DFT results

Calculations on C replacing Hf in HZO (HfZrO<sub>4</sub>) (space group P-1, no. 2) (atomically ordered alloy, growth limit most favourable to defect formation, carbon and hafnium chemical potentials of -1.89 and -9.21 eV, respectively, measured from the elements) with r2SCAN with HSE06 band edges (remark: not checked against measurements) yield a formation energy at the VBM for charge state 0 of 2.00 eV, a formation energy at the VBM for charge state -1 of 6.34 eV, a formation energy at the VBM for charge state -2 of 10.89 eV and a formation energy (E<sub>F</sub> = E<sub>g</sub>/2) of 2.00 eV.